{"formula": "ThCr2Si2-type Ir2LuSi2", "xc": "r²SCAN, from the Fermi surface", "mean plasma frequency [eV]": 4.57}
{"formula": "Ag5KSe", "sg": "Cmcm, No. 63", "xc": "r²SCAN+rVV10, from the Fermi surface", "mean plasma frequency [eV]": 3.77}
{"formula": "Al2La2I", "sg": "P63/mmc, No. 194", "xc": "r²SCAN+rVV10, from the Fermi surface", "mean plasma frequency [eV]": 2.92}
{"formula": "Rh2Ru4Ta3B6", "sg": "P1, No. 1", "xc": "r²SCAN, from the Fermi surface", "mean plasma frequency [eV]": 1.51}
{"formula": "TaSc2N3", "sg": "P63/mmc, No. 194", "xc": "r²SCAN, from the Fermi surface", "mean plasma frequency [eV]": 1.28}
{"formula": "Pb2Li7", "sg": "P-3m1, No. 164", "xc": "r²SCAN, from the Fermi surface", "mean plasma frequency [eV]": 3.71}
{"formula": "RhTiP", "sg": "Pnma, No. 62", "xc": "r²SCAN, from the Fermi surface", "mean plasma frequency [eV]": 1.12}
{"formula": "WNbO2Cl4", "sg": "C2/m, No. 12", "xc": "r²SCAN+rVV10, from the Fermi surface", "mean plasma frequency [eV]": 2.54}
{"formula": "B20-type rhodium germanide", "xc": "r²SCAN, from the Fermi surface", "mean plasma frequency [eV]": 1.69}
{"formula": "Ba2Sr3Ge3", "sg": "I4cm", "xc": "r²SCAN, from the Fermi surface", "mean plasma frequency [eV]": 0.68}
{"formula": "AlCuNi2", "sg": "Fm-3m, No. 225", "xc": "r²SCAN, from the Fermi surface", "mean plasma frequency [eV]": 6.38}
{"formula": "Ti4InN3", "sg": "P-6m2, No. 187", "xc": "r²SCAN, from the Fermi surface", "mean plasma frequency [eV]": 1.62}